Calculated properties

| Crystal | Symmetry | Case | Method | Remark | Result |
|---|---|---|---|---|---|
| Sc2Se3 | Fddd | Zr on Sc's site, site 16g at 0.12 0.12 0.04 | r2SCAN with HSE06 band edges | further charges may be stable | transition level ε(+1/0) measured from the VBM 1.44 eV; transition level ε(+1/0) measured down from the CBM 0.02 eV |
| ordered AlSb0.75As0.25 | P-43m, no. 215 | arsenic antisite on the aluminum site (As_Al) | DFT-HSE06 | - | transition level ε(+2/+1) measured from the VBM 0.27 eV; transition level ε(+2/+1) measured down from the CBM 1.16 eV; transition level ε(+1/0) measured from the VBM 0.68 eV; transition level ε(+1/0) measured down from the CBM 0.75 eV |
| BeCd4S5 | I-4, no. 82 | sulfur vacancy defect (Vac_S), 2c (0, 0.5, 0.25) | DD-RSH-CAM | - | transition level ε(+2/0) measured from the VBM 1.76 eV; transition level ε(+2/0) measured down from the CBM 1.38 eV |
| In2Zn3Se6 | R3, no. 146 | indium antisite on the zinc site (In_Zn) | DFT-HSE06 | - | transition level ε(+1/0) measured from the VBM 1.86 eV; transition level ε(+1/0) measured down from the CBM 0.02 eV |